1. Ga₂InRh₅Ca₂ (P4/mbm): DFT-r2SCAN average Bader volume of Ca 12.6 Å3, average Bader volume of Rh 20.8 Å3, average Bader volume of In 16.7 Å3, average Bader volume of Ga 12.4 Å3
2. YKRb₂Cl₆ (P2₁/c): r2SCAN+rVV10 average Bader volume of Rb 28.8 Å3, average Bader volume of K 20.4 Å3, average Bader volume of Y 13.8 Å3, average Bader volume of Cl 36.8 Å3
3. Rb5AuP2 (P63/mmc): r2SCAN+rVV10 average Bader volume of Rb 31.3 Å3, average Bader volume of Au 34.3 Å3, average Bader volume of P 45.2 Å3
4. Ni₁₂BaP₆ (R-3m): DFT-r2SCAN average Bader volume of Ba 24.5 Å3, average Bader volume of Ni 11.3 Å3, average Bader volume of P 14.4 Å3
5. Ti8WGa2 (C2/m): DFT-r2SCAN average Bader volume of Ti 13.7 Å3, average Bader volume of W 27.4 Å3, average Bader volume of Ga 22.4 Å3
6. NaYB₄H₁₆ (C222₁): DFT-r2SCAN average Bader volume of Na 10.3 Å3, average Bader volume of Y 13.7 Å3, average Bader volume of B 4.0 Å3, average Bader volume of H 11.3 Å3
7. Sn₄Pd₂Rh₂La₃ (Immm): DFT-r2SCAN average Bader volume of La 23.3 Å3, average Bader volume of Rh 21.2 Å3, average Bader volume of Pd 26.3 Å3, average Bader volume of Sn 25.2 Å3
8. Mo₃Cu₂Rb₂O₁₂ (C2/c): r2SCAN+U average Bader volume of Rb 27.8 Å3, average Bader volume of Cu 9.9 Å3, average Bader volume of Mo 10.9 Å3, average Bader volume of O 17.4 Å3
9. GaSc₅Sb₂ (I4/mcm): DFT-r2SCAN average Bader volume of Sc 14.0 Å3, average Bader volume of Ga 28.8 Å3, average Bader volume of Sb 38.8 Å3
10. BiTi₆N (R-3m): DFT-r2SCAN average Bader volume of Ti 14.9 Å3, average Bader volume of Bi 29.3 Å3, average Bader volume of N 12.3 Å3
11. TaCuAl (Amm2): DFT-r2SCAN average Bader volume of Ta 17.2 Å3, average Bader volume of Cu 15.5 Å3, average Bader volume of Al 10.1 Å3
12. CdBa₃Te₂O₉ (P-3m1): DFT-r2SCAN average Bader volume of Ba 23.1 Å3, average Bader volume of Cd 13.3 Å3, average Bader volume of Te 10.8 Å3, average Bader volume of O 13.7 Å3
13. NbTaCa₂N₄ (P2/m): DFT-r2SCAN average Bader volume of Ca 11.1 Å3, average Bader volume of Ta 10.7 Å3, average Bader volume of Nb 11.1 Å3, average Bader volume of N 13.1 Å3
14. Ag₂CuPd₆ (C2/m): DFT-r2SCAN average Bader volume of Pd 15.6 Å3, average Bader volume of Cu 11.3 Å3, average Bader volume of Ag 15.3 Å3
15. V₄CaS₈ (Cm): DFT-r2SCAN average Bader volume of Ca 13.9 Å3, average Bader volume of V 9.1 Å3, average Bader volume of S 27.0 Å3
16. CaH₂F₄ (Fddd): DFT-r2SCAN average Bader volume of Ca 11.3 Å3, average Bader volume of H 0.8 Å3, average Bader volume of F 15.2 Å3
17. NiSe2O5 (C2/c): r2SCAN+U+rVV10 average Bader volume of Ni 9.6 Å3, average Bader volume of Se 14.0 Å3, average Bader volume of O 13.2 Å3
18. Cu₂NiMg (I4/mmm): DFT-r2SCAN average Bader volume of Mg 5.0 Å3, average Bader volume of Ni 15.2 Å3, average Bader volume of Cu 14.8 Å3
19. RbScInTe3 (P21/m): r2SCAN+rVV10 average Bader volume of Rb 29.4 Å3, average Bader volume of Sc 11.8 Å3, average Bader volume of In 25.5 Å3, average Bader volume of Te 46.1 Å3
20. Mo₄V₅Ti₂ (C2/m): DFT-r2SCAN average Bader volume of Ti 10.6 Å3, average Bader volume of V 12.3 Å3, average Bader volume of Mo 19.5 Å3
21. SnBa₂GeTe₅ (Cmc2₁): r2SCAN+rVV10 average Bader volume of Ba 28.3 Å3, average Bader volume of Sn 25.0 Å3, average Bader volume of Ge 21.0 Å3, average Bader volume of Te 43.6 Å3
22. Pu₃K₃TeS₈ (R-3m): r2SCAN+rVV10 average Bader volume of K 21.5 Å3, average Bader volume of Pu 20.9 Å3, average Bader volume of Te 20.0 Å3, average Bader volume of S 32.9 Å3
23. EuSO₄Cl (P2₁/c): DFT-r2SCAN average Bader volume of Eu 15.4 Å3, average Bader volume of S 3.4 Å3, average Bader volume of Cl 28.6 Å3, average Bader volume of O 14.6 Å3
24. Ca₅P₃ (Pnma): r2SCAN+rVV10 average Bader volume of Ca 15.2 Å3, average Bader volume of P 39.2 Å3
25. Sn₃AuPd₄Sr₂ (P-4m2): DFT-r2SCAN average Bader volume of Sr 19.4 Å3, average Bader volume of Pd 23.4 Å3, average Bader volume of Au 24.8 Å3, average Bader volume of Sn 23.7 Å3
26. PtRh₃Sr₂Sb₄ (P-4m2): DFT-r2SCAN average Bader volume of Sr 18.7 Å3, average Bader volume of Rh 22.2 Å3, average Bader volume of Pt 24.8 Å3, average Bader volume of Sb 23.8 Å3
27. GaNaO₂ (R-3m): DFT-r2SCAN average Bader volume of Na 7.5 Å3, average Bader volume of Ga 7.2 Å3, average Bader volume of O 13.1 Å3
28. La3MoC3 (Cmcm): DFT-r2SCAN average Bader volume of La 22.2 Å3, average Bader volume of Mo 19.8 Å3, average Bader volume of C 18.1 Å3
29. Al₅Pd₃Ca (Cmcm): DFT-r2SCAN average Bader volume of Ca 15.6 Å3, average Bader volume of Pd 33.5 Å3, average Bader volume of Al 9.8 Å3
30. TlRb₂Sb (P2₁/m): r2SCAN+rVV10 average Bader volume of Rb 33.6 Å3, average Bader volume of Tl 47.3 Å3, average Bader volume of Sb 58.0 Å3
31. AuBa₂Ge (Cmcm): DFT-r2SCAN average Bader volume of Ba 31.1 Å3, average Bader volume of Au 43.7 Å3, average Bader volume of Ge 36.9 Å3
32. Rb₃Cs₂Br₃F₂ (I4/mmm): r2SCAN+rVV10 average Bader volume of Cs 34.9 Å3, average Bader volume of Rb 31.6 Å3, average Bader volume of Br 53.7 Å3, average Bader volume of F 16.9 Å3